[r²SCANh] monoclinic Mg₈Hg₈Zn₁₆SeS₃₁ (space group Cm, No. 8): calculated band gap = 2.6 eV
[r²SCAN+rVV10] triclinic SbTeS₅ (space group P1, No. 1): depth of the self-trapped hole's level = 0.35 eV, hole self-trapping energy = 0.054 eV
[a search for hops corrected in HSE06 (with a learned potential, which alone relaxed some or all structures)] trigonal SrGe₄O₉ (space group P321, No. 150) (remark: here with no correction for the supercell's size): migration barrier for interstitial Cu along the easiest path, by HSE06 = 1.128 eV
[r²SCAN+rVV10] (114)-oriented tetragonal CdBeTe₂ surface (space group I4̄2d, No. 122): surface energy = 0.6 J/m²